Relaxed structures from a DFT study of C on Si's site next to S on C's site in SiC (P63mc); 4H polytype, on the hexagonal site of C and the quasi-cubic site of Si

They can include metastable forms, forms that only their symmetry keeps from distorting, and reference structures, such as a clean host or a free molecule. Many lattices were held, and may come from another functional. Learned potentials proposed many of the starting structures, and made any amorphous part.

A supercell with the defect (80 C, 1 S and 79 Si atoms, charge +1, net moment 1 μB), relaxed in HSE06:
160
Lattice="-6.1558 10.6622 0 7.6948 -2.6655 -10.0772 -12.3116 -5.3311 0" pbc="T T T"
Si 0.075 -5.332 -10.059
Si 1.567 -2.646 -10.053
Si 4.597 -2.634 -10.058
Si 0.028 -0.039 -10.075
Si 3.084 0.016 -10.076
Si 1.565 2.663 -10.074
Si -0.075 5.332 -10.059
Si -4.799 2.523 -10.013
Si -1.357 2.524 -10.014
C -3.077 5.896 -9.873
C -3.076 5.431 -8.368
C -6.152 -5.322 -8.192
C -3.07 -5.33 -8.193
C -7.695 -2.661 -8.19
C -4.614 -2.663 -8.192
C -1.536 -2.662 -8.19
C 1.534 -2.637 -8.171
C 4.622 -2.636 -8.178
C -9.241 0.001 -8.187
C -6.163 -0.003 -8.188
C -3.077 -0.004 -8.192
C 0.001 0.006 -8.182
C 3.078 0.016 -8.184
C -10.775 2.669 -8.191
C -7.698 2.662 -8.188
C -4.627 2.656 -8.175
C -1.53 2.659 -8.176
C 1.542 2.67 -8.183
C -6.153 5.34 -8.187
C -0.002 5.34 -8.187
Si -4.615 -6.217 -7.57
Si -3.074 -3.553 -7.567
Si -6.156 -3.548 -7.566
Si 0 -3.54 -7.553
Si -7.702 -0.89 -7.553
Si -4.621 -0.889 -7.563
Si -1.537 -0.89 -7.553
Si 4.617 -0.871 -7.56
Si -9.242 1.777 -7.557
Si -3.078 1.763 -7.556
Si -7.689 4.44 -7.568
Si 1.534 4.446 -7.555
Si -4.597 4.477 -7.621
Si -1.559 4.478 -7.621
Si -0.006 7.122 -7.559
Si -3.079 7.152 -7.565
Si 1.54 -0.872 -7.545
Si -6.176 1.766 -7.536
Si 0.017 1.775 -7.534
Si 3.084 1.786 -7.548
C -7.706 -6.217 -5.669
C -6.157 -3.553 -5.669
C -3.077 -3.555 -5.671
C -10.778 -0.886 -5.662
C -7.695 -0.888 -5.655
C -4.618 -0.882 -5.67
C -1.543 -0.886 -5.655
C 1.535 -0.877 -5.653
C -12.317 1.782 -5.665
C -9.236 1.777 -5.662
C -6.156 1.772 -5.652
C -3.078 1.773 -5.666
C 0.002 1.782 -5.651
C -10.772 4.441 -5.673
C -7.681 4.434 -5.678
C -4.598 4.455 -5.71
C -1.561 4.456 -5.708
C -6.165 7.117 -5.655
C -3.086 7.117 -5.668
C -9.227 -3.545 -5.648
Si -6.169 -5.338 -5.077
Si -4.616 -2.654 -5.075
Si -4.611 2.676 -5.056
Si -1.544 2.678 -5.053
Si -9.216 5.32 -5.08
Si -6.146 5.334 -5.06
Si -3.08 5.343 -5.053
Si -0.01 5.334 -5.057
Si -9.236 -5.324 -5.035
Si -10.768 -2.659 -5.031
Si -7.683 -2.659 -5.024
Si -1.549 -2.659 -5.026
Si -9.236 0 -5.038
Si -6.154 -0.006 -5.026
Si -3.08 -0.002 -5.029
Si -0.003 0.005 -5.03
Si -10.775 2.664 -5.046
Si -7.693 2.661 -5.041
Si -4.623 8.006 -5.038
Si -1.546 8 -5.046
C -4.615 -2.674 -3.185
C -12.318 -0.005 -3.162
C -13.861 2.661 -3.155
C -7.688 2.655 -3.152
C -4.615 2.674 -3.164
C -1.54 2.669 -3.16
C -12.33 5.31 -3.181
C -9.212 5.307 -3.185
C -6.153 5.328 -3.163
C -3.082 5.332 -3.162
C -9.235 -5.332 -3.145
C -10.763 -2.665 -3.142
C -7.667 -2.663 -3.114
C -9.229 -0.006 -3.148
C -6.143 -0.015 -3.131
C -3.087 -0.01 -3.132
C -0.006 0.001 -3.144
C -10.774 2.658 -3.15
C -7.721 8.001 -3.117
C -4.63 7.999 -3.146
Si -10.769 6.193 -2.755
Si -10.776 -4.443 -2.519
Si -7.699 -4.447 -2.522
Si -12.308 -1.779 -2.525
Si -9.218 -1.779 -2.513
Si -6.106 -1.787 -2.471
Si -3.123 -1.785 -2.472
Si -13.855 0.882 -2.529
Si -10.773 0.875 -2.527
Si -7.685 0.876 -2.518
Si -4.616 0.902 -2.515
Si -1.544 0.891 -2.52
Si -12.32 3.533 -2.533
Si -9.226 3.531 -2.533
Si -15.4 3.551 -2.521
Si -6.151 3.554 -2.526
Si -3.076 3.559 -2.527
Si -7.687 6.215 -2.529
Si -4.617 6.221 -2.527
Si -6.172 8.888 -2.513
C -10.784 -4.447 -0.624
C -12.294 -1.783 -0.627
C -9.177 -1.788 -0.62
C -13.854 0.868 -0.631
C -10.766 0.87 -0.629
C -7.677 0.867 -0.622
C -4.616 0.922 -0.62
C -1.548 0.891 -0.625
C -15.411 3.546 -0.623
C -12.337 3.496 -0.63
C -9.212 3.496 -0.631
C -6.152 3.557 -0.626
C -3.072 3.559 -0.629
C -13.866 6.205 -0.619
C -7.678 6.21 -0.625
C -4.613 6.221 -0.628
S -10.769 6.252 -0.61
C -6.213 8.883 -0.62
C -5.968 -1.787 -0.516
C -9.415 8.879 -0.517
Si -13.845 -2.663 -0.006
Si -10.749 -2.67 -0.005
Si -12.309 -0.011 -0.006
Si -9.219 -0.011 -0.001
Si -0.019 0 -0.002
Si -13.887 2.624 -0.002
Si -10.773 2.634 0
Si -15.423 5.321 0.001
Si -3.079 5.326 -0.004
Si -4.651 7.994 0
